First-principles data

1. β-Ga₂O₃ in No. 12, Ca-on-Ga substitution, Ga sublattice position coordinated by 6 O atoms, mean separation 2.00 Å, total spin magnetization 1 μB (charge state 0), 0 μB (charge state -1): HISS (remark: the host also self-traps holes; such barriers missed their lab check, and real ones can be far lower) Marcus-theory energy barrier to hole capture, initial charge -1 0.00 eV
2. beta-Si₃N₄ in No. 176, Al-on-Si substitution complexed with a Si-on-N antisite defect, N sublattice position coordinated by 3 Si atoms, mean separation 1.73 Å, total spin magnetization 0 μB (charge state +2), 1 μB (charge state +1): DD-r2SCAN (remark: it has rearranged away from the named sites; one charge is never the lowest (negative U); such barriers missed their lab check, and real ones can be far lower) Marcus electron-capture barrier, q = +2 1.31 eV, classical barrier to hole trapping by the defect in charge state +1, from configuration-coordinate curves 0.08 eV, Marcus-theory energy barrier to hole capture, initial charge +1 0.04 eV
3. bixbyite In2O3 in Ia-3, N on O's site next to a vacancy of In, on the In site with 6 O neighbours at a mean 2.19 Å, net spin 1 μB at charge +3 and 0 μB at charge +2: r2SCAN (remark: it has rearranged away from the named sites; one charge is never the lowest (negative U); the same atoms are lower as another defect; one charge would lose its carrier to a band; from an extrapolated curve; such barriers missed their lab check, and real ones can be far lower) Marcus electron-capture barrier, q = +3 0.89 eV
4. 4H-SiC in No. 186, F-on-C substitution complexed with a vacancy on the C sublattice, C_k–C_k site pair, M(q = +3) = 0 μ_B, M(q = +2) = 1 μ_B, with the q = +3 state metastable: HISS (remark: such barriers missed their lab check, and real ones can be far lower) Marcus electron-capture barrier, q = +3 1.30 eV, classical barrier to hole trapping by the defect in charge state +2, from configuration-coordinate curves 0.21 eV, Marcus-theory energy barrier to hole capture, initial charge +2 0.15 eV
5. monoclinic ZrO₂, Mg-on-Zr substitution, M_tot = 1 μ_B at q = +1, M_tot = 0 μ_B at q = 0: r2SCAN (remark: the same atoms are lower as another defect; from an extrapolated curve; such barriers missed their lab check, and real ones can be far lower) Marcus electron-capture barrier, q = +1 2.09 eV
6. cubic C in No. 227, Au at a substitutional site, M_tot = 2 μ_B at q = -1, M_tot = 1 μ_B at q = -2: HISS (remark: such barriers missed their lab check, and real ones can be far lower) Marcus electron-capture barrier, q = -1 0.92 eV
7. α-Al₂O₃ in No. 167, Re-on-Al substitution, M_tot = 3 μ_B at q = +1, M_tot = 2 μ_B at q = 0: HISS (remark: such barriers missed their lab check, and real ones can be far lower) Marcus electron-capture barrier, q = +1 1.95 eV
8. wurtzite GaN in P63mc, Zn on Ga's site next to a vacancy of Ga, net spin 3 μB at charge -1 and 2 μB at charge -2: DD-r2SCAN (remark: the spin is unsure; the pair isn't bound at some charges; the carrier moves to other atoms on the way, and a lower barrier may exist; such barriers missed their lab check, and real ones can be far lower) Marcus-theory energy barrier to hole capture, initial charge -2 0.84 eV
9. zinc-blende SiGe in No. 216, P-on-Si substitution complexed with a vacancy on the Ge sublattice, ordered-alloy cell, N↑ − N↓ equivalent to 1 μB with defect charge 0 and 0 μB with defect charge -1: HISS (remark: the same atoms are lower as another defect; other motions may carry the capture; the carrier moves to other atoms on the way, and a lower barrier may exist; such barriers missed their lab check, and real ones can be far lower) Marcus-theory energy barrier to hole capture, initial charge -1 0.08 eV
10. diamond cubic Si, Ir at a substitutional site, M_tot = 0 μ_B at q = +1, M_tot = 1 μ_B at q = 0: HSE06 (remark: such barriers missed their lab check, and real ones can be far lower) Marcus electron-capture barrier, q = +1 0.25 eV, classical barrier to hole trapping by the defect in charge state 0, from configuration-coordinate curves 0.59 eV, Marcus-theory energy barrier to hole capture, initial charge 0 0.33 eV